r²SCAN gives In2NiZr [Cmcm] a quadrupole coupling size (Ni) of 10.2 MHz, a highest NQR line (Ni) of 5.85 MHz, a field gradient Vzz (In) of 8.24 ×10²¹ V/m², a field gradient's asymmetry (In) of 0.12, a quadrupole coupling size (In) of 154 MHz and a highest NQR line (In) of 25.6 MHz.
r²SCAN gives GaLaSn2 [P4/mmm] a quadrupole coupling size (Ga) of 25.5 MHz, a highest NQR line (Ga) of 12.8 MHz, a field gradient Vzz (Sn) of 15.9 ×10²¹ V/m² and a field gradient's asymmetry (Sn) of 0.62.